{"formula": "SnTaS2Se2", "case": "isolated sheet", "xc": "DFT-PBE", "density of electronic states g(E) within roughly 0.2 eV on either side of the Fermi level [states/eV per atom]": 0.419}
{"formula": "NbMoSe4", "sg": "P-6m2", "case": "-1.2% biaxial strain in the (0001) plane", "xc": "GFN1-xTB (tight binding)", "remark": "doubtful: it relaxed to a cell whose proportions differ from the given one's by over 8%", "density of electronic states g(E) within roughly 0.2 eV on either side of the Fermi level [states/eV per atom]": 0.794, "ΔE vs. the undeformed cell [meV/atom]": 2.140, "average in-plane stress (tensile positive) [GPa]": -1.683}
{"formula": "fluorite-type CoSi2", "case": "-0.75% biaxial strain parallel to (001)", "xc": "LDA (VWN)", "density of electronic states g(E) within roughly 0.2 eV on either side of the Fermi level [states/eV per atom]": 0.348, "Fermi-surface average of vF [10⁵ m/s]": 7.385}
{"formula": "GeSi3C3Sn", "sg": "P3m1", "xc": "SCAN", "density of electronic states g(E) within roughly 0.2 eV on either side of the Fermi level [states/eV per atom]": 0.140}
{"formula": "Ni2CoFeB4", "sg": "Pm, monoclinic", "xc": "RPBE", "density of electronic states g(E) within roughly 0.2 eV on either side of the Fermi level [states/eV per atom]": 0.441}
{"formula": "Ta2CrV2N5", "sg": "P3m1", "xc": "DFT (r2SCAN)", "density of electronic states g(E) within roughly 0.2 eV on either side of the Fermi level [states/eV per atom]": 0.231}
{"formula": "TaW2Nb", "sg": "P2/m, monoclinic", "case": "biaxially strained by -2.4% in the (001) plane, cell otherwise fixed", "xc": "MS2", "density of electronic states g(E) within roughly 0.2 eV on either side of the Fermi level [states/eV per atom]": 0.627, "Fermi-surface average of vF [10⁵ m/s]": 6.289}
{"formula": "SnSi3C2Ge2", "sg": "Cm, monoclinic", "case": "-1% biaxial strain parallel to (001)", "xc": "DFT (LDA)", "density of electronic states g(E) within roughly 0.2 eV on either side of the Fermi level [states/eV per atom]": 0.088}